Ca3Ag2Al (space group P4/mmm) | PBEsol | bulk elastic modulus 42 GPa
Ag6TeO6 (space group R-3) | MACE-MPA-0 (machine-learned potential) | bulk elastic modulus 51 GPa
Lu$_{2}$NiZn (space group Fm$\bar{3}$m) | PET-OMat-S (machine-learned potential) | bulk elastic modulus 83 GPa
MgHg$_{4}$S$_{5}$ (space group I$\bar{4}$m2) | PBEsol | bulk elastic modulus 59 GPa